At the DFT (r2SCAN) level, Au4Pt2Pd3 (C2/m) shows a partial DOS of Pd 4d states at E_F per eV and Pd atom of 0.97, a partial DOS of Pt 5d states at E_F per eV and Pt atom of 1.08 and a partial DOS of Au 5d states at E_F per eV and Au atom of 0.16.